Computed values

compound & case & method & remark & 0 K thermochemical threshold energy [eV] \\
\hline
gas-phase dissociative ionization e⁻ + SeCl(OEt) → Se(OEt)⁺ + Cl + 2 e⁻ & - & CCSD(T)//ωB97X-D3(BJ) & not checked against measurements & 11.21 \\
the gas-phase dissociative ionization e⁻ + 2-C5F8 → C2F5⁺ + CF3CC + 2 e⁻ & parent molecule: octafluoro-2-pentyne & PBE0-D3(BJ)//ωB97X-D3(BJ) & - & 14.45 \\